Compound, Space group, Method, Specific isochoric heat capacity cv at T = 298 K [kJ/(kg K)]
Zn2Sn3O8, C2/m, r2SCAN, 0.401
O₄SiZn₂ phase IV, -, r2SCAN, 0.551
K₂ZnBr₄ (potassium zinc bromide), "P2₁, #4", r2SCAN+rVV10, 0.367
RbMnP, P4/nmm, r2SCAN+rVV10, 0.410
LiCuO2, C2/m, r2SCAN, 0.732
RbMnSb (rubidium manganese antimonide), "P4/nmm, #129", r2SCAN+rVV10, 0.278
MgCd2Se2S, Cmc21, r2SCAN+rVV10, 0.319
Na3AlP2, Ibam, r2SCAN, 0.864
CsH₅O₁₂P₃Re, "P1̄, #2", r2SCAN, 0.497
S₂SiSr₂Te₂, "P2₁/m, #11", r2SCAN+rVV10, 0.308
RbMgScCl₆ (rubidium magnesium scandium chloride), "P3̄1c, #163", r2SCAN+rVV10, 0.570
rock-salt MnO, -, r2SCAN+U, 0.604
La4N2Se3, C2/c, r2SCAN+rVV10, 0.250
Ag₂MgSnTe₄ (silver magnesium tin telluride), "I4̄2m, #121", r2SCAN+rVV10, 0.222
GaN (gallium nitride), -, r2SCAN, 0.417
AsCdGeP, "Cc, #9", r2SCAN, 0.315
wurtsalt ZnZrN2, P3m1, r2SCAN, 0.421
Ag₃ZnF₆ (silver zinc fluoride), "P2₁/c, #14", r2SCAN, 0.454
O₇P₂Te, "P1̄, #2", r2SCAN+rVV10, 0.532
popovite (As₂Cu₅O₁₀), -, r2SCAN, 0.512
BaNiF5, P212121, r2SCAN+U, 0.507
terlinguaite (ClHg₂O), -, r2SCAN, 0.202
Zn₃MnSe₄ (zinc manganese selenide), "I4̄2m, #121", r2SCAN, 0.334
EuK₄P₂S₈, "Ibam, #72", r2SCAN+rVV10, 0.533